compound	symmetry	system	functional	remark	result
a-In–Ga–Zn–O with cation ratio In:Ga:Zn = 1:2:1	-	O atom (bonded to 1 In and 2 Zn; 2.71 Å from the defect) at interstitial H (charge -1; as a hydroxyl; nearest metals Ga at 2.5 Å, In at 2.7 Å, In at 3.0 Å, Ga at 3.1 Å and Zn at 3.1 Å)	LAK on r²SCAN geometries	such values missed their lab check; a learned potential made the glass; it may ionize in a larger cell; metals trap two of the electrons, and in HSE06 such forms are almost never as stable as charge +1	NQCC C_Q for ¹⁷O 4.98 MHz
rutile (O2Ti)	-	Rh_Ti center, charge +2, spin 3/2, about C2 symmetry, nucleus: Ti with 6 O at 1.80 to 2.19 Å, 3.07 Å from the atom with the most spin, mean of 2 alike	DFT-HSE06	hardly checked against measurements for such a metal; the ground state is unsure	principal value of A(⁴⁷Ti) with the smallest magnitude -1.42 MHz; intermediate-magnitude principal value of the ⁴⁷Ti hyperfine tensor -1.72 MHz; largest-magnitude principal value of the ⁴⁷Ti hyperfine tensor -3.30 MHz; core contribution to A_iso(⁴⁷Ti) -0.18 MHz
zinc-blende SeZn	-	Ti_Zn center, spin-polarized, total moment 0 μB at charge state +2 and 1 μB at charge state +1	DFT-HSE06	-	offset ΔQ of the potential energy curve minima for charge states +2 and +1 2.35 amu^½ Å; largest single-atom relaxation between charge states +2 and +1 0.09 angstrom
gas-phase reaction Nb(N(CH3)2)5 + Al(CH3)3 → Nb(N(CH3)2)4(CH3) + Al(N(CH3)2)(CH3)2	-	-	ωB97X-D3(BJ)	-	ΔS of reaction at 1 bar and 298 K 21.7 J/(mol K); zero-point energy correction to the reaction enthalpy 2.3 kJ mol⁻¹
monoclinic HfO2	P21/c	Al on Hf's site next to Al on Hf's site, net spin 1 μB at charge -1 and 0 μB at charge -2, in a metastable form at charge -2	DFT-r2SCAN	one charge is never the lowest (negative U); from an extrapolated curve; such values missed their lab check	lattice relaxation energy in charge state -1, starting from the relaxed structure of charge state -2 0.99 eV; Huang–Rhys factor in charge state -1, starting from the geometry of charge state -2 28
4H-SiC(0001), with one OH on each top Si atom	-	band of the antisymmetric Mo-O stretch of O bonded to Mo (mixed with the Si-O stretch of O bonded to Mo and Si; one mode per cell) at the reacting site after the step O-H* + MoO2Cl2 → O-MoO2Cl* + HCl, 1.0 nm² cell	rev-vdW-DF2	an idealized termination; the product may have lower forms	ω_harm 953 1/cm
gaseous NiCl2(tmeda)	-	name: dichloro(tetramethylethylenediamine)nickel	r²SCAN-D4//ωB97X-D3(BJ)	not checked against measurements; a ground state's spin is unsure	first adiabatic ionization energy 7.58 eV
elementary step Al(CH3)3* → Al(CH3)2* + CH3* on the Rh(111) surface precovered by acetylacetonate (1.9 per nm²)	-	1.57 nm² cell, acac: acetylacetonate	r²SCAN+rVV10//rev-vdW-DF2	the same calculation in rev-vdW-DF2 missed its lab check on clean surfaces' barriers; the slab's lower magnetic state isn't used; the clean surface's cell may differ in width	ETS(covered) − ETS(clean), both relative to the gas phase 0.48 eV
gallium zinc oxide (amorphous, 2 Ga per 1 Zn)	-	Ga atom (bonded to 4 O at 1.82 to 1.94 Å), defect-free quenched configuration #6	LAK on r²SCAN geometries	such values missed their lab check; a learned potential made the glass	⁷¹Ga quadrupolar coupling constant C_Q -21.5 MHz
second transition state in the aqueous cleavage of the Si-H bond of Si(OSiH3)2(SiH3)-H (a cluster model of silicon's native oxide) by HF2⁻	-	3 further explicit waters, etchant at 1 mol/L, associative path; at this point: Si-H breaks and H transfer	B3LYP-D4/C-PCM	-	silicon–hydrogen separation along the bond to the leaving group 2.068 angstrom; absolute value of the imaginary frequency 313 1/cm
boron phosphide layer on MoSSe (Se bottom, Mo middle, S top) in AbA Ca stacking	-	stacking order: bottom → top, anions: uppercase, in-plane lattices: strained to match	rev-vdW-DF2 with spin-orbit coupling	not checked against measurements	VBM at K relative to the vacuum level above -5.353 eV; layer 1 contribution to the VBM (layers counted from the bottom) 8 %; layer 2 contribution to the VBM (layers counted from the bottom) 92 %; conduction band edge at K with respect to the vacuum level above the slab -4.383 eV; contribution of layer 1 from the bottom to the conduction band minimum 12 %; contribution of layer 2 from the bottom to the conduction band minimum 88 %
ZnO(10-10) (wurtzite, P6_3mc, clean surface)	-	etch step Cl2(g) → Cl (on 1 O and 1 Zn) + Cl (on 2 Zn), with the surface's Zn-O formed, and Zn-O parted (Cl2 breaking its Cl-Cl bond), cell area 1.34 nm²	rev-vdW-DF2//r²SCAN+rVV10	not checked against measurements	E_ads of the reactant (negative if bound) -0.79 eV; E(product) − E(separated reactants) -1.12 eV
F-terminated Si(110) (one F per surface Si atom)	-	etch step Cl2(g) → Cl (on a further Si and its neighbour Si) + Cl (on the site's own Si), with the surface's Si-Si parted (the first reaction of Cl2 near the Si-Si chain bond of (*Si)(*SiF)2SiF), cell area 1.25 nm²	r²SCAN+rVV10	-	scissile Cl–Cl bond length in the transition-state geometry 2.48 angstrom
NH3-aided aqueous reaction of water with the SiCN model cluster Si(CH2SiH3)(OH)2-NHSiH3 that breaks the Si–N bond	-	3 additional explicit waters, etchant concentration 1 mol/L, associative mechanism, alternative to the lowest-energy path located	LC-ωPBE-D3(BJ)/SMD//B3LYP-D4	this method missed its lab check; ωB97M-V's Si-N barriers are far below those from measured etch rates	free energy of activation ΔG_act (25 °C, max. rise from reactants or any prior minimum) 84.4 kJ mol⁻¹
gaseous GaF3(py)	-	name: trifluoro(pyridine)gallium	binary-encounter-Bethe (BEB) theory on Hartree-Fock orbitals with an ωB97M-V threshold	this method missed its lab check	peak electron-impact total ionization cross section (TICS) 15.4 Å²
polar orthorhombic (Pca21) Hf0.5Zr0.5O2 with Tb on 6.25% of the cation sites and compensating vacancies on 1.56% of the O sites	-	stress-free, one quasi-random Hf15Zr15Tb2O63 cell, lowest unconstrained path found for polarization reversal in 32 formula units	DFT (LDA)	not checked against measurements	activation barrier for ferroelectric switching 34.9 meV per formula unit